Calculations on CsInBr3 (R-3) with DFT (r2SCAN) yield an electron effective mass of 0.28 m_e. With r2SCAN+D3(BJ), we obtain for N2S3Cl2 (P21) an electron effective mass of 1.27 m_e. Calculations on InAlTe3 (Cc) with N12-SX yield an electron effective mass of 0.26 m_e. With DFT (PBEsol), we obtain for K3NaAg2SbBi (Pm) an electron effective mass of 0.23 m_e.